crystal, system, method, shortest O-Mo distance [Å], Bader charge of the O solute [e], Voronoi volume of the O solute [Å³]
O solute in an interstitial site of the asymmetric Σ17 (61.9°) (1 -5 5)/(-7 -1 1) grain boundary of bcc Mo, "MLFF-screened site, rank 57 out of 60 counting from the most stable, areal solute concentration 0.71 atoms/nm²", r2SCAN, 2.06, -1.28, 9.9